Simulation summary

MgRuSi2 (space group Cmcm) by DFT-r2SCAN -> mean Bader charge (Mg) 1.61 e, mean Bader charge (Ru) -1.39 e, mean Bader charge (Si) -0.11 e